DFT results

Mg₃Ni₇As₄ (C2/m) by r2SCAN → electrons per atom (filled shells, Ni 3d) 8.9, band centre from the Fermi level (filled shells, Ni 3d) -2.09 eV, electrons per atom (filled shells, As 4s) 1.7, band centre from the Fermi level (filled shells, As 4s) -12.43 eV, electrons per atom (filled shells, As 4p) 4.2, band centre from the Fermi level (filled shells, As 4p) -4.84 eV
C₁₁H₁₁FN₂O (P2₁) by r2SCAN+rVV10 → electrons per atom (filled shells, N 2p) 3.4, band centre from the valence band top (filled shells, N 2p) -4.53 eV, electrons per atom (filled shells, F 2p) 5.3, band centre from the valence band top (filled shells, F 2p) -5.81 eV
ZrPd₈Sn₂ (C2/m) by r2SCAN → electrons per atom (filled shells, Sn 5p) 2.6, band centre from the Fermi level (filled shells, Sn 5p) -3.86 eV
Li₄FeH₆ (Im-3m) by r2SCAN → electrons per atom (filled shells, Fe 3d) 7.3, band centre from the valence band top (filled shells, Fe 3d) -0.60 eV, electrons per atom (filled shells, H 1s) 1.4, band centre from the valence band top (filled shells, H 1s) -3.54 eV
C18H32CuN2O8P2 (P-1) by r2SCAN+rVV10 → electrons per atom (filled shells, N 2p) 3.4, band centre from the valence band top (filled shells, N 2p) -5.08 eV, electrons per atom (filled shells, H 1s) 0.6, band centre from the valence band top (filled shells, H 1s) -5.31 eV, electrons per atom (filled shells, Cu 3d) 9.2, band centre from the valence band top (filled shells, Cu 3d) -1.87 eV
La₂MgPt₄Si₃ (P-4m2) by r2SCAN → electrons per atom (filled shells, La 5d) 2.2, band centre from the Fermi level (filled shells, La 5d) -2.88 eV, electrons per atom (filled shells, La 4f) 0.2, band centre from the Fermi level (filled shells, La 4f) -2.34 eV, electrons per atom (filled shells, Pt 5d) 9.0, band centre from the Fermi level (filled shells, Pt 5d) -4.02 eV
SrCa₂Zn₂ (Cmmm) by r2SCAN → electrons per atom (filled shells, Zn 3d) 10, band centre from the Fermi level (filled shells, Zn 3d) -7.34 eV
W₂Co₃P (P6₃/mmc) by r2SCAN → electrons per atom (filled shells, W 5d) 5.1, band centre from the Fermi level (filled shells, W 5d) -3.13 eV, electrons per atom (filled shells, Co 3d) 7.9, band centre from the Fermi level (filled shells, Co 3d) -2.38 eV, electrons per atom (filled shells, P 3p) 3.6, band centre from the Fermi level (filled shells, P 3p) -6.28 eV